Ru(0001)-p(2×2)-O (θ = 1/4, hcp sites), surface Ru atom (bonded to 9 Ru, and to Cl of the adsorbate; 1.2 Å below the adsorbate-free surface's top heavy atom) beside intact adsorbed SiMeCl3, 0.99 nm⁻² coverage by PBEsol ΔSCF on r²SCAN+rVV10 geometries (remark: its lab check passed, but had no case like this; at best metastable, as a reacted form is lower) -> Ru 3d5/2 core-level binding energy relative to EF (calibrated against one experimental peak) 279.64 eV, Ru 3d5/2 core-level shift with respect to the substrate line -0.35 eV
bare RuAl(110), surface Ru atom (bonded to 6 Al and 4 Ru, and to Ru of the adsorbate; 0.1 Å above the adsorbate-free surface's top heavy atom; Ru-Al 2.53 to 2.63 Å, Ru-Ru 2.98 to 3.10 Å, Ru-adsorbate Ru 3.02 Å) beside intact adsorbed (benzene)(1,3-cyclohexadiene)ruthenium, coverage 1.00 per nm² by PBEsol ΔSCF on r²SCAN+rVV10 geometries (remark: its lab check passed, but had no case like this; partly dissociated, with a bond stretched by over 18%; its calibration, in a metal, may not carry over; at best metastable, as a reacted form is lower) -> Ru 3d5/2 core-level binding energy relative to EF (calibrated against one experimental peak) 278.68 eV